First-principles data

| Formula | System | Method | Remark | Initial-state contribution to the Ga 1s binding energy shift from the average over Ga atoms in the defect-free film [eV] | Ga 1s binding energy shift in the initial-state approximation, relative to the same atom without the defect [eV] |
|---|---|---|---|---|---|
| amorphous InGaZnO4 | Ga atom (bonded to 4 O; 3.81 Å from the defect) at an O vacancy holding two H (charge +2; as one H on metal and a hydroxyl; the missing O was bonded to 3 In and 1 Zn; nearest metals In at 2.0 Å, In at 2.3 Å, In at 2.4 Å, Zn at 2.4 Å and Zn at 3.0 Å) | r2SCAN | not checked against measurements; a learned potential made the glass; without the cell's charged background, about 0.2 eV higher per unit of positive charge; with the core hole its sign may differ | 0.31 | 0.23 |